DFT results

| Formula | Space group | Functional | Remark | Harmonic average of the effective mass of holes over crystal directions [m0] |
|---|---|---|---|---|
| LuAgOSe | P4/nmm | DFT (LDA) | doubtful | 0.331 |
| Ba<sub>3</sub>CaGe<sub>2</sub>O<sub>8</sub> | P-3m1, trigonal | HLE17 | doubtful | 3.892 |
| n-decane (C<sub>10</sub>H<sub>22</sub>) | - | mBJ | doubtful | 3.528 |
| CdSiO<sub>3</sub> (cadmium metasilicate) | P2<sub>1</sub>/c, monoclinic | DFT (r2SCAN) | doubtful | 3.633 |